{"compound": "MgO(111) surface carrying 13.1 bridging OH groups per nm²", "system": "band of the antisymmetric deformation of CH3 bonded to N (12 modes per cell) at the reacting site after the step O-H* + Hf(NMe2)4 → O-Hf(NMe2)3* + HNMe2, 0.9 nm² per periodic cell", "method": "r2SCAN+rVV10", "remark": "such values missed their lab check in r2SCAN+rVV10; the product may have lower forms", "position of the band's lowest-lying mode in the harmonic approximation [cm^-1]": 1453, "position of the band's highest-lying mode in the harmonic approximation [cm^-1]": 1511, "harmonic frequency (E ⊥ surface) [cm^-1]": 1494, "harmonic vibrational wavenumber for polarisation in the surface plane [cm^-1]": 1475}